YRhSn in P-62m, r2SCAN structure | HSE06 + Boltzmann transport with a constant relaxation time (remark: the same calculation in r2SCAN missed its lab check on Hall coefficients for a constant mean free path; a component's sign depends on the scattering that is assumed; so anisotropic that a polycrystal's value can lie far from the mean) | ordinary low-field Hall coefficient R_H for B ∥ a at 295 K (negative for electrons) 2.58 ×10⁻¹⁰ m³/C | initial slope dρ_H/dB of the ordinary Hall resistivity at 295 K for B ∥ c (negative if electron-like) 10.7 ×10⁻¹⁰ m³/C | ordinary R_H at 295 K (low-field limit, directional average, negative if electron-like) 5.28 ×10⁻¹⁰ m³/C
gaseous CuH(hfac), name: (hexafluoroacetylacetonato)hydridocopper | ωB97M-V//ωB97X-D3(BJ) | Cu-centred 3d character of the orbital holding the additional electron in the structurally relaxed anion 56 % | Cu-centred 4s character of the orbital holding the additional electron in the structurally relaxed anion 24 % | H-centred 1s character of the orbital holding the additional electron in the structurally relaxed anion 13 % | O-centred 2p character of the orbital holding the additional electron in the structurally relaxed anion 4 % | root-mean-square radius of the excess electron's orbital at the optimized anion geometry 1.4 Å
(Y, Al) co-substituted perovskite CaTiO₃ (1 Y on Ca sites and 1 Al on Ti sites per 8 formula units), one SQS realization, zero-stress geometry, s.g. P1, a ≤ b ≤ c in pseudocubic notation | PBEsol on r2SCAN+rVV10 geometries (remark: not checked against measurements) | mean Ti Born charge Z* parallel to a 6.65 e | bb component of the Born effective charge tensor averaged over Ti sites 6.65 e | mean Born effective charge Z*_cc of Ti 6.46 e | mean Al Born charge Z* parallel to a 3.87 e | bb component of the Born effective charge tensor averaged over Al sites 3.83 e | mean Born effective charge Z*_cc of Al 3.94 e
decomposition of adsorbed MoO(C₂H₅)Cl₃ to adsorbed MoOCl₃ and adsorbed C₂H₅ on the Mo(110) surface | optB88-vdW//rev-vdW-DF2 (remark: the same calculation in rev-vdW-DF2 missed its lab check; only an estimate, as no saddle converged) | forward activation barrier from the adsorbed reactant 0.36 eV
Si-O cleavage by aqueous acetic acid in a Si(OH)₃-OSiH₃ cluster representing SiO₂, extra explicit waters: 3, etchant: 1 M, mechanism: associative, path: alternative to the lowest found | LC-ωPBE-D3(BJ)/SMD//B3LYP-D4 (remark: this method missed its lab check) | overall free-energy barrier ΔG‡ (25 °C, largest climb from the reactants or any earlier minimum) 85.7 kJ mol⁻¹
α-cristobalite SiO₂(101) with 4.9 single Si-OH groups per nm², reaction O-MoCl4* + HCOOH → O-MoCl3(O2CH)* + HCl (co-reactant's ligand exchange; following O-H* + MoCl5 → O-MoCl4* + HCl; the grafted Mo is bonded to one O of the surface), surface cell area 1.63 nm² | transition-state theory on RPBE//r2SCAN+rVV10 (remark: r2SCAN+rVV10 missed its lab check on barriers; a lower path may exist) | log10 of the gas-surface reaction rate in s⁻¹ per free site at a reactant gas pressure of 1 Torr and 100 °C -9.1 | log10 of the gas-surface reaction rate in s⁻¹ per free site at a reactant gas pressure of 1 Torr and 200 °C -6.9 | log10 of the gas-surface reaction rate in s⁻¹ per free site at a reactant gas pressure of 1 Torr and 300 °C -5.5 | log10 of the gas-surface reaction rate in s⁻¹ per free site at a reactant gas pressure of 1 Torr and 400 °C -4.4
Si-centred dangling bond with mixed Si₂O back-bonding near SiO₂ on Si-strained Si₀.₇₅Ge₀.₂₅(001), 0.7 Å into the Si0.75Ge0.25 from interface 2, total charge 0, reaction: Si-H + H′2 → Si-H′ + HH′ | HISS (remark: one path at one site in one model; the same calculation in HSE06 missed its lab check) | initial-state energy relative to the isolated neutral passivated site and gas-phase H₂ 0.73 eV | energy at the top of the reaction barrier, taking the isolated uncharged passivated site plus H₂ in vacuum as zero 2.39 eV
tantalum disilicide in P6₂22, Ta–Si vacancy pair | RPBE (remark: the same calculation in r2SCAN missed its lab check on diffusion in compounds; a lower path may exist) | activation energy for migration within the ab plane 2.75 eV | activation energy for diffusion in the basal plane (formation + migration), stoichiometric crystal at 300 °C 6.27 eV | activation energy for migration along [001] 2.75 eV | activation energy for diffusion along c (formation + migration), stoichiometric crystal at 300 °C 6.27 eV
N on O's site in amorphous In-Ga-Zn oxide (In:Ga:Zn = 2:1:3), at an O site originally bonded to In at 2.05 Å, Zn at 2.16 Å, In at 2.28 Å, In at 2.29 Å, Fermi level at the conduction band minimum, against ½N2 and ½O2 | HSE06 (remark: a learned potential made the glass; not checked against measurements, and a related check on crystals missed; a single hole may be bound too weakly; one site in one model) | defect formation energy E^f[X^q] for q = 0 4.81 eV
gaseous As(OEt)3, name: triethoxyarsine | ωB97M-V//ωB97X-D3(BJ) | O 2p weight in the hole orbital created by vertical ionization 55 % | As 4p weight in the hole orbital created by vertical ionization 19 % | As 4s weight in the hole orbital created by vertical ionization 12 % | H 1s weight in the hole orbital created by vertical ionization 7 % | C 2p weight in the hole orbital created by vertical ionization 4 % | root-mean-square radius of the orbital emptied on vertical ionisation 1.9 Å
an adlayer of atomic W on W(110), 1.14 nm² cell | RPBE//rev-vdW-DF2 (remark: not checked against measurements; at best metastable in rev-vdW-DF2; a forced packing, past saturation) | mean formation energy per adsorbate at 14.9 per nm², against W(s) 0.30 eV
elemental tantalum in Im3̄m, off-center H on the Ta site | r2SCAN | defect relaxation volume (216-site supercell) -6.5 Å^3 | distance from the point-defect atom to the closest tantalum atom 1.92 Å | Δr(H), displacement of the defect atom from the site centre 1.45 Å | QTAIM charge of the H defect atom -0.60 e
wurtzite GaN in P63mc, interstitial Co, net spin 3 μB at charge +2 and 2 μB at charge +1 | DD-r2SCAN | mass-weighted displacement ΔQ between charge states +2 and +1 1.50 amu^½ Å | peak atomic displacement for the +2/+1 charge-state pair 0.06 Å
zinc-blende CdS in F-43m, interstitial N | DD-RSH-CAM (remark: a lower state may be missing; this method missed its lab check on levels) | ZPL for capture of a valence-band hole (initial charge state 0) 1.85 eV | reorganization energy for hole capture by the q = 0 defect 0.76 eV | average phonon energy ⟨ħω⟩ for hole trapping at a defect of charge 0 62 meV | crossing-point barrier for nonradiative multiphonon hole capture by the center in charge state 0 0.39 eV | emission maximum assuming radiative hole capture by a center of charge 0 1.09 eV | spectral width of the emission at T = 300 K (h⁺ capture, initial q = 0) 0.56 eV
H-passivated Ge(001)-(2×1) with −3.0% biaxial in-plane strain, reaction H* + H* → H2(g) (recombinative desorption) at the two atoms of one dimer (Ge-H and Ge-H), surface cell area 2.41 nm² | r2SCAN+rVV10 | ZPVE correction to the activation barrier -0.12 eV | zero-point correction to ΔE_rxn, to the separated products -0.13 eV
unsupported (110) nanosheet comprising 6 cationic layers of t-HfO₂ (P42/nmc), planes indexed in a 3.6 Å × 3.6 Å × 5.2 Å cell, 3 O → 2 N exchanges at a coverage of 1 per 26 Å² cell on each face | PBEsol on r2SCAN+rVV10 geometries (remark: not checked against measurements) | relative energy of the parent bulk polymorph, referenced to bulk monoclinic P21/c 134.8 meV per cation
pristine Mo(110) compared with an amorphous Si₃N₄ surface carrying 4.3 NH₂ and 4.3 NH groups per nm², initial uptake of dicarbonyl(methylcyclopentadienyl)(nitrosyl)molybdenum after the inhibitor (dimethylamino)trimethylsilane (100 Pa; a full layer wherever it stays), precursor partial pressure 10 Pa | transition-state theory on r2SCAN+rVV10 (no better than guessing on published processes) (remark: this method missed its lab check on sticking probabilities; first steps on ideal surfaces, not a film's selectivity; one patch of a glass that a learned potential made; the slab has a lower form; this approach missed its lab check on selectivity; uptake on Mo(110) is rough) | decadic logarithm of the uptake rate ratio r(Mo(110))/r(Si₃N₄) at 150 °C 6.7 | decadic logarithm of the uptake rate ratio r(Mo(110))/r(Si₃N₄) at 250 °C 5.4 | decadic logarithm of the uptake rate ratio r(Mo(110))/r(Si₃N₄) at 350 °C 4.5
gas-phase ligand exchange Pt(MeCp)(CH3)3 + AlH3 → PtH(MeCp)(CH3)2 + AlH2(CH3) | transition-state theory with Eckart tunneling on PBE0-D3(BJ)//ωB97X-D3(BJ) (remark: not checked against measurements) | log10 of the high-pressure-limit rate constant (cm³ molecule⁻¹ s⁻¹) at 100 °C -18.5 | log10 of the high-pressure-limit rate constant (cm³ molecule⁻¹ s⁻¹) at 200 °C -17.7 | log10 of the high-pressure-limit rate constant (cm³ molecule⁻¹ s⁻¹) at 300 °C -17.1 | log10 of the high-pressure-limit rate constant (cm³ molecule⁻¹ s⁻¹) at 400 °C -16.6
InGaZnO4 in P2/m, Li on Zn's site next to a vacancy of In, with its cations ordered, on the In site with 6 O neighbours at a mean 2.19 Å, net spin 2 μB at charge -2 and 1 μB at charge -3 | DD-r2SCAN + one-dimensional multiphonon theory with HSE06 coupling (remark: one charge is never the lowest (negative U); the pair isn't bound at some charges; from an extrapolated curve; near or past the s-wave limit, so it only shows fast capture; such values missed their lab check badly, and real capture can be far faster) | hole capture cross section by direct multiphonon emission at 300 K for the defect in charge state -3 6.2e-16 cm²
Ta_W with adjacent adsorbed H in monolayer 2H-WSe₂ without substrate | r2SCAN+rVV10 (remark: the same atoms are lower as another defect; not checked against measurements) | formation energy when neutral (from bcc Ta, H2 gas and bcc W) -0.15 eV
ionizing collision of an electron with a free CO(OH)₂ molecule producing HOCO₂ + H⁺ + 2e, parent molecule: carbonic acid | B2GP-PLYP-D3(BJ)//ωB97X-D3(BJ) (remark: this method's mean absolute error is over its lab check's limit) | reaction threshold energy from thermochemistry at 0 K 18.30 eV
H₃PO₄ attack on a Si(NH₂)₃-NHSi(CH₃)₃ cluster representing SiCN with Si–N bond rupture in aqueous medium, 3 added explicit waters, c(etchant) = 1 mol/L, along the associative path | ωB97M-V/SMD//B3LYP-D4 (remark: this method missed its lab check) | product complex (PC) electronic energy relative to infinitely separated reactants -208.1 kJ mol⁻¹
elementary step SiClF* → SiCl* + F* at the Si/Ti-terminated (0001) surface of Ti₅Si₃ | optB88-vdW//rev-vdW-DF2 (remark: not checked against measurements; the program warned about an electronic state) | reaction energy with each species adsorbed separately -0.63 eV
IrF₆(g) + 3/2 Al(CH₃)₃(g) → IrAl(s) + 1/2 AlF₃(g) + 9/2 CH₃F(g) | RPBE//rev-vdW-DF2 (remark: this method missed its lab check, putting depositions too far uphill) | electronic reaction energy ΔE_r -7.28 eV | free energy change of the reaction at 200 °C, 1 bar of each gas -8.41 eV | free energy change of the reaction at 300 °C, 1 bar of each gas -8.67 eV | free energy change of the reaction at 400 °C, 1 bar of each gas -8.92 eV